{"compound": "W₅Pt", "space_group": "Cmmm, #65", "method": "GGA-PBEsol", "E_form [eV atom⁻¹]": 0.10}